Computed values

r2SCAN+rVV10//rev-vdW-DF2 gives SiICH₂CHCH₂(a) → CH₂CHCH₂(a) + SiI(a) at the Si-terminated CoSi₂(111) surface (remark: the same calculation in rev-vdW-DF2 missed its lab check) an activation energy from the adsorbed reactant of 1.32 eV.

r2SCAN-D4/SMD//B3LYP-D4 gives the H₃O⁺-assisted cleavage of the Si–N bond of Si(NHSiH₃)₂(OH)-NHSiH₃ (a Si3N4 model cluster) by H₃PO₄ in water (3 further explicit waters, etchant at 1 mol/L, its parts already together, associative path) (remark: this method missed its lab check) a relative Gibbs energy of the pre-reactive complex (25 °C, separated reactants as zero) of 8.6 kJ mol⁻¹, a free energy of the Si–O bond-forming transition state TS1 relative to the isolated reactants at 25 °C of 40.0 kJ mol⁻¹, a free-energy difference at 25 °C (first intermediate, an adduct, minus separated reactants) of 7.9 kJ mol⁻¹, a G_rel of intermediate 2 (adduct, 25 °C, reference: reactants at infinite separation) of -4.2 kJ mol⁻¹, a G_rel of the 2nd TS (H transfer, 25 °C, reference: reactants at infinite separation) of -4.0 kJ mol⁻¹ and a relative Gibbs energy of intermediate 3 (adduct, 25 °C, separated reactants = 0) of -10.7 kJ mol⁻¹.